Calculated properties

evGW0@r2SCAN predicts that MgIn₂ZnF₆ (space group #225) has a theoretical minimum direct band gap of 5.048 eV. HSE06 gives SrGa2Si2 (space group P-3m1) a formation enthalpy of -0.24 eV per atom.